Calculations on BeZn5S4Te2 (No. 8) with DFT-PBEsol yield a volume of 21.0 Å³ per atom.

Calculations on B5P3BiSb (No. 160) with OFR2 (remark: doubtful: it includes the strain energy of another functional's geometry) yield an energy of formation of 0.13 eV per atom.

Calculations on Rb2Au2Se3S (Amm2) with DFT-r2SCAN yield a highest zone-centre vibration of the computed cell of 310.3 cm⁻¹ and an energy of mixing from RbAuS2 and RbAuSe2 in the P4/mbm structure of 3.682 meV/atom.

With DFT (LDA), we obtain for Ba2MgS3 (No. 164) (on the lattice of Sr2MgS3) a calculated band gap of 1.48 eV.